DFT results

When a Zr_Nb center in CNNbTa (space group P3m1) (Zr doping level: 25%) is calculated with r2SCAN, the density of states within about 0.4 eV of the Fermi level is 0.388 states/eV per atom. We ran PBEsol on Ge₂MoSi₂W (space group C2/m) and found that its lattice constant a is 8.639 Å, its lattice constant b is 3.250 Å, its lattice constant c is 6.507 Å, its density is 9.445 g/cm³, its mean distance to the nearest neighbour is 2.629 Å and its β of the conventional cell is 112.1 °. We ran AM05 on CoFe₂(010) (space group Fmmm) (film thickness 6.0 Å) (remark: doubtful: it includes the strain energy of another functional's geometry) and found that its surface energy is 3.0 J/m². When a (101̄0) surface slab of tungsten mononitride (WN) (thickness ≈ 8 Å, Ta substituted for the outermost W) is calculated with PBE, the density of states within about 0.2 eV of the Fermi level is 0.668 states/eV per atom. We ran r2SCAN+D4 on In₄MgO₈Zn (space group F4̄3m) and found that its volume is 13 Å³ per atom. When an Al_Si center in RuSiTi (space group Pnma) (Al doping level: 12.5%) is calculated with PBE (remark: doubtful: the average over energy may be far from the value at the Fermi level itself, and can even change the other way), the density of states within about 0.4 eV of the Fermi level is 0.600 states/eV per atom. When a Nb_Hf center in HfMoN₂ (space group P6̄m2) (substituted fraction x = 1/9) is calculated with optB88-vdW, the density of states within about 0.4 eV of the Fermi level is 0.307 states/eV per atom. When Cu₃KS₂(100) (space group C2/m) (film thickness 13.2 Å) is calculated with r2SCAN, the electron affinity is 3.0 eV. We ran RPBE on AlNaSi(100) (space group P4/nmm) (film thickness 8.2 Å) and found that its ionization potential is 3.2 eV. When the (100) surface of PbSn4Se5 (space group I4/mmm) (8.5 Å film) is calculated with LDA (remark: doubtful: the k-points may have missed a band edge, or a crossing of bands), the calculated band gap is 0.7 eV. We ran PBEsol on a neutral Si-on-C antisite (site 1 of 3) in 6H-SiC (space group P63mc) (48-atom cell) and found that its mean outward shift of the defect site's first shell of neighbours is 0.233 Å and its largest shift of a host atom is 0.312 Å. We ran PBEsol on a N_O center (6-fold site) in H₂NaO₂Rb (space group Pm) (substituted fraction x = 1/12) and found that its net spin moment of the cell is 1 μB. When alpha-ditantalum carbide(112̄0) (space group P3̄m1) (film thickness 7.7 Å) is calculated with PBE, the density of states within about 0.2 eV of the Fermi level is 0.622 states/eV per atom. When an As_S center in a sheet of tantalum disulphide (TaS₂) (biaxially strained in plane by +1%, doped at 1 in 24) is calculated with PBE (remark: doubtful), the density of states within about 0.4 eV of the Fermi level is 0.603 states/eV per atom. When a nanosheet of CuO₂Sn (space group P4mm) (3L) is calculated with r2SCAN+D3(BJ) (remark: doubtful), the work function is 5.0 eV. When GeSi3C (space group Cm) is calculated with SevenNet-l3i5 (machine-learned potential) (remark: doubtful: it relaxed to a cell whose proportions differ from the given one's by over 8%), the bulk modulus is 99 GPa. When the (11-20) surface of SrZn2Sb2 (space group P-3m1) (9.0 Å film) is calculated with MACE-MPA-0 (machine-learned potential), the surface energy is 0.5 J/m². We ran r2SCAN on a neutral C interstitial in monoclinic BaBiO3 (space group C2/m) (30-atom cell) and found that its density of states within about 0.4 eV of the Fermi level is 0.025 states/eV per atom. We ran r2SCAN on Fe₄Mn₃(0001) (space group R3̄m) (film thickness 11.2 Å) and found that its net magnetic moment is 2.4 μB per atom. We ran PBEsol on CoPtSi₂Ti₂ (space group P2₁/m) and found that its calculated band gap is 0.0 eV. We ran PBE on a Se_S center (site 2 of 4) in HfS₄Sn (space group P3m1) (substituted fraction x = 1/16) and found that its calculated widest gap near the Fermi level is 1.008 eV and its calculated gap between filled and empty levels is 1.008 eV. We ran EAM (force field) on Ag₃Au (space group R3̄m) and found that its volume is 17 Å³ per atom. We ran r2SCAN on CaO₂Zn(112̄0) (space group R3̄m) (film thickness 4.8 Å) and found that its mean distance to the nearest neighbour is 2.115 Å, its distance between the film's outermost nuclei is 3.383 Å and its shortest distance between two atoms is 1.963 Å. When Ga substituting for Si (site 6 of 6) in GeSi3 (space group Pmm2) (5.56% Ga) is calculated with PBEsol (remark: doubtful), the mean distance from the doped site to its 4 nearest neighbours is 2.386 Å. We ran PBEsol on TiNbRu2 (space group P4/mmm) and found that its lattice constant a is 3.056 Å, its lattice constant c is 6.310 Å, its density is 9.661 g/cm³, its mean distance to the nearest neighbour is 2.651 Å and its shortest distance between two atoms is 2.625 Å. We ran PBEsol on a (101̄0) surface slab of cobalt metal (Co) (roughly 11 angstroms thick) and found that its calculated band gap is 0.0 eV. We ran PBEsol on As₄Fe (space group C2/c) and found that its shortest distance between two atoms is 2.297 Å. We ran LDA on B₂NbSc(100) (space group Pmn2₁) (film thickness 9.5 Å) and found that its density of states within about 0.2 eV of the Fermi level is 0.600 states/eV per atom. When GaAs (F-43m) is measured, the band gap is 1.43 eV (bulk). When zinc-blende gallium monoarsenide is calculated with PBE, the calculated band gap is 0.2 eV. We ran r2SCAN on RbBF4 (space group Cmcm) and found that its calculated widest gap near the Fermi level is 8.416 eV and its calculated gap between filled and empty levels is 8.416 eV. When Cu₄Pt (space group R3̄m) is calculated with PET-OMat-S (machine-learned potential), the volume is 13 Å³ per atom. When an Au_Ni center in L12 Ni₃Pd (space group Pm3̄m) (Au doping level: 16.7%) is calculated with PBE, the density of states within about 0.4 eV of the Fermi level is 1.492 states/eV per atom, the spin polarisation near the Fermi level is -64.77 %, the net spin moment of the cell is 3.812 μB and the largest spin moment on one atom is 0.776 μB.